Simulation summary

Crystal, Space group, System, Theory, Remark, Result
HfTi2N2, Immm, "(001) surface, ending in half a plane of Hf over N", r²SCAN, -, E_surf 2.63 J/m²
Li4InAsO6, #5, H interstitial, r2SCAN with HSE06 band edges, -, (-/+) defect level above the top of the valence band 3.68 eV; (-/+) defect level below the bottom of the conduction band 1.21 eV
monoclinic Ga2O3, -, S-on-O substitution next to the Li interstitial, HSE, S_O–Li_i(+5) may not be converged; S_O(+4) may not be converged; the host may rearrange around S_O(+4), pair binding energy (energy cost of separating the pair) for S_O•••• + Li_i• -> (S_O-Li_i)••••• -1.05 eV
ZnPtAsO6, #163, "(10-12) surface, outermost layer 2 O, subsurface O", r²SCAN, -, E_surf 0.94 J/m²
monoclinic KGdW2O8, -, "(11-1) surface, outermost layer O, subsurface K", r²SCAN, -, on-site magnetic moment μ of the outermost Gd atoms 6.84 μ_B
CuAu-ordered GaAlN2, P-4m2, "N on Al's site, in the growth that favours it most", r2SCAN with HSE06 band edges, -, formation energy with the Fermi level at midgap 9.12 eV
Tl4SiS4, Cc, "Cl on S's site, site 4a at 0.35 0.35 0.63, in the growth that favours it most", r2SCAN+rVV10 with HSE06 band edges, further charges may be stable, formation energy with the Fermi level at midgap 0.42 eV
Pb3ZrTi2O9, #25, antisite Pb on the Zr sublattice, r2SCAN with HSE06 band edges, -, ZPL energy for electron capture by the -1 charge state 1.90 eV; Franck–Condon shift for electron capture at charge -1 1.16 eV; average vibrational quantum for electron capture by a centre of charge -1 51 meV; classical barrier height Eb for radiationless electron capture at defect charge -1 0.12 eV; emission maximum assuming radiative electron capture by a center of charge -1 0.74 eV; free-to-bound emission linewidth at 300 K (electron capture in charge state -1) 0.66 eV